Compound  Space group  Theory  Remark  Result  lab value
SnHfSr$_2$O$_6$  I4/m, tetragonal  DFT-r2SCAN  doubtful  m$_h$* (harmonic average over directions) 1.942 m_0  -
wurtzite-stannite CdCu$_2$SiS$_4$  -  revPBE0  -  calculated largest E$_g$ near the Fermi energy 3.106 eV; calculated E$_{LUMO}$ − E$_{HOMO}$ 3.106 eV  band gap = 2.45 eV (orthorhombic)